First-principles data

compound; space group; method; result
rhombohedral Rh2AgSn4; R-3m, #166; r2SCAN; "Rh 4d partial density of states at the Fermi level per eV per Rh atom 0.39; Ag 4d partial density of states at the Fermi level per eV per Ag atom 0.058; Sn 5s partial density of states at the Fermi level per eV per Sn atom 0.055; Sn 5p partial density of states at the Fermi level per eV per Sn atom 0.36"
La4PtZn3; P4/mmm; r2SCAN; "per-atom electron population of the occupied La(5d) states 2.5; lanthanum 5d band centre (filled states only, Fermi level at zero) -1.83 eV; per-atom electron population of the occupied La(4f) states 0.2; lanthanum 4f band centre (filled states only, Fermi level at zero) -1.38 eV; per-atom electron population of the occupied Pt(5d) states 8.9; platinum 5d band centre (filled states only, Fermi level at zero) -3.24 eV"
MgPd5Se; P4/mmm; r2SCAN; "unscreened Drude plasma frequency ħω_p 3.32 eV; lowest principal unscreened plasma frequency 3.04 eV; quasi-static Q_LSPR (−ε_1/ε_2) at 633 nm 0.53; solar absorptance at zero transmittance 37 %; luminous transmittance T_lum for a 10 nm thin film 25 %; hyperbolic bandwidth 0.00 eV"
hexagonal CoMn3O8; P63mc, #186; r2SCAN+U shifted to the HSE06 gap; "ordinary refractive index at 589 nm 3.00; n_c(589 nm) 2.97"
trigonal Sr3CrTa2O9; P-3m1, #164; r2SCAN+U; "Sr 4d partial density of states at the Fermi level per eV per Sr atom 0.029; Cr 3d partial density of states at the Fermi level per eV per Cr atom 0.29; Ta 5d partial density of states at the Fermi level per eV per Ta atom 0.59; O 2p partial density of states at the Fermi level per eV per O atom 0.027"
tetragonal Sc5Ru4Pt; P4/mmm, #123; r2SCAN; volume per atom 16.5 Å3/atom
trigonal YbFeTeO6; P-31c, #163; r2SCAN+U; "per-atom electron population of the occupied Te(5s) states 0.7; centre of gravity of the occupied Te 5s states with respect to the top of the valence band -9.60 eV; per-atom electron population of the occupied Te(5p) states 1.2; centre of gravity of the occupied Te 5p states with respect to the top of the valence band -5.63 eV; per-atom electron population of the occupied O(2p) states 5.0; centre of gravity of the occupied O 2p states with respect to the top of the valence band -2.80 eV"
orthorhombic AuSb; Cmcm, #63; r2SCAN+rVV10; volume per atom 23.7 Å3/atom
orthorhombic FrCuVF6; Imma, #74; r2SCAN+U; saturation magnetization 0.16 T
La5Cu2Al; I4/mcm; r2SCAN; "second-order elastic constant C11 61.9 GPa; second-order elastic constant C12 38.0 GPa; second-order elastic constant C13 30.4 GPa; second-order elastic constant C33 49.2 GPa; second-order elastic constant C44 16.0 GPa; second-order elastic constant C66 15.1 GPa"
hexagonal HfRhGe; P-62m, #189; r2SCAN; ρλ product along the least favorable axis 25.0 ×10⁻¹⁶ Ω m²
triclinic Ni2Rh3Pt8; P-1, #2; r2SCAN; "first-neighbor distance r(Ni–Pt) 2.65 Å; first-neighbor distance r(Rh–Pt) 2.66 Å; closest Pt–Pt contact distance 2.69 Å"